First-principles data

a-SiO2 slab with 4.1 surface OH per nm², reaction [C2H3O2]* + Ru(PhEt)(Et-chd) → [C2H3O2]Ru(PhEt)* + Et-chd (Ru(PhEt)(Et-chd) = (1-ethyl-1,4-cyclohexadiene)(ethylbenzene)ruthenium) at a full inhibitor layer of acetic acid (bound by AcOH + OH* → C2H3O2* + H2O; 3.4 per nm²), 1.45 nm² cell, gas at 10 Pa; transition-state theory on rev-vdW-DF2//r2SCAN+rVV10 (remark: not checked against measurements; from a constrained structure, not a true saddle; one patch of a glass that a learned potential made; the products lie above the transition state; the slab has a lower form; with estimated vibrations); Arrhenius parameter Ea for the rate constant from the adsorbed state at 250 °C: 2.36 eV; log10 k_fwd (k_fwd in s⁻¹, adsorbed reactant) at 250 °C: -9.8; log10 of the reactive sticking probability at 250 °C: -23.2
bare W(110), reaction MoCl5 → MoCl5* (between the inhibitors) at a full inhibitor layer of hexanethiol (bound by HexSH → C6H13S* + ½ H2; 6.1 per nm²), less one molecule per cell,, 1.48 nm² cell, gas at 10 Pa; transition-state theory on r2SCAN+rVV10 (remark: not checked against measurements; each molecule is taken to wait as the bound ion; from a constrained structure, not a true saddle; the adsorbed precursor is ionized, so this holds only at about one per cell; the inhibitors move aside, over an unknown barrier; the reference layer relaxed to a lower form; the top may be a constrained point on the way into the layer; with estimated vibrations); Arrhenius parameter Ea for the rate constant from the adsorbed state at 400 °C: 1.13 eV; log10 of the prefactor of the reaction from the adsorbed state in s⁻¹ at 400 °C: 12.2; log10 k_fwd (k_fwd in s⁻¹, adsorbed reactant) at 400 °C: 3.7
a-Al2O3 slab with 7.2 surface OH per nm², reaction O-H* + BuCN → O-(BuCN·H)* (BuCN = pentanenitrile), 1.11 nm² cell, gas at 10 Pa; transition-state theory on r2SCAN+rVV10 (remark: this method missed its lab check on sticking probabilities; a higher saddle may lie on the way; one patch of a glass that a learned potential made; the slab has a lower form); Arrhenius parameter Ea for the rate constant from the adsorbed state at 250 °C: 1.25 eV; log10 of the prefactor of the reaction from the adsorbed state in s⁻¹ at 250 °C: 11.6; log10 k_fwd (k_fwd in s⁻¹, adsorbed reactant) at 250 °C: -0.4; log10 of the reverse rate constant in s⁻¹ at 250 °C: 5.2; log10 of the site-normalized forward reaction rate in s⁻¹ at 250 °C, treating the reaction as irreversible: -3.5
amorphous Si3N4 with 4.3 NH2 and 4.3 NH per nm², reaction N-H* + Hf(NMe2)4 → N-Hf(NMe2)3* + HNMe2 (Hf(NMe2)4 = tetrakis(dimethylamido)hafnium) at a full inhibitor layer of butylamine (bound by BuNH2 → C4H11N*; 1.7 per nm²), less one molecule per cell,, 1.16 nm² cell, gas at 10 Pa; transition-state theory on r2SCAN+rVV10 (remark: not checked against measurements; its edge-sharing tetrahedra may be unusually reactive; one patch of a glass that a learned potential made; the slab has a lower form; with estimated vibrations); Arrhenius parameter Ea for the rate constant from the adsorbed state at 250 °C: 0.38 eV; log10 of the prefactor of the reaction from the adsorbed state in s⁻¹ at 250 °C: 13.1; log10 k_fwd (k_fwd in s⁻¹, adsorbed reactant) at 250 °C: 9.5; log10 of the reactive sticking probability at 250 °C: -0.6
Ru(0001) (clean surface), reaction MoCl5 → MoCl4* + Cl* at a full inhibitor layer of acetic acid (bound by AcOH → C2H3O2* + ½ H2; 7.6 per nm²), 1.57 nm² cell, gas at 10 Pa; transition-state theory on optB88-vdW//r2SCAN+rVV10 (remark: not checked against measurements; each molecule is taken to wait as the bound ion; the adsorbed precursor is ionized, so this holds only at about one per cell; the inhibitors move aside, over an unknown barrier; with estimated vibrations); Arrhenius parameter Ea for the rate constant from the adsorbed state at 400 °C: 2.36 eV; log10 k_fwd (k_fwd in s⁻¹, adsorbed reactant) at 400 °C: -6.2; log10 of the site-normalized forward reaction rate in s⁻¹ at 400 °C, treating the reaction as irreversible: -8.4
a-HfO2 slab with 6.7 surface OH per nm², reaction O-H* + HfCp(NMe2)3 → O-Hf(C5H5)(NMe2)2* + HNMe2 (HfCp(NMe2)3 = (cyclopentadienyl)tris(dimethylamido)hafnium) at a full inhibitor layer of 3-hexyne (bound by hexyne + H* → C6H11*; 2.5 per nm²), 1.19 nm² cell, gas at 10 Pa; transition-state theory on rev-vdW-DF2//r2SCAN+rVV10 (remark: not checked against measurements; a surface atom is drawn up, over an unknown barrier; an unconfirmed saddle; one patch of a glass that a learned potential made; with estimated vibrations); Arrhenius parameter Ea for the rate constant from the adsorbed state at 250 °C: 2.17 eV; log10 k_fwd (k_fwd in s⁻¹, adsorbed reactant) at 250 °C: -12.8; log10 of the reverse rate constant in s⁻¹ at 250 °C: 7.3; log10 of the reactive sticking probability at 250 °C: -26.3
bare TiN(100) surface, reaction Hthd → thd* + H* (by O-H scission, with the H going to the surface's N; Hthd = 2,2,6,6-tetramethyl-3,5-heptanedione (enol)), 1.78 nm² cell, gas at 10 Pa; transition-state theory on rev-vdW-DF2//r2SCAN+rVV10 (remark: this method missed its lab check on sticking probabilities; a structure isn't fully relaxed; the path was followed in a higher electronic state); Arrhenius parameter Ea for the rate constant from the adsorbed state at 250 °C: 0.76 eV; log10 k_fwd (k_fwd in s⁻¹, adsorbed reactant) at 250 °C: 7.1; log10 of the reverse rate constant in s⁻¹ at 250 °C: 7.5; log10 of the site-normalized forward reaction rate in s⁻¹ at 250 °C, treating the reaction as irreversible: 4.2